Simulation summary

compound; method; remark; ΔE_sub of Ga relative to the most stable Ga state there [eV]; energy of the Ga–vacancy pair on the Cu lattice sites above the Ga ground-state configuration there [eV]
lattice diffusion of Ga in Cu; r²SCAN; this method missed its lab check; 0.00; 1.04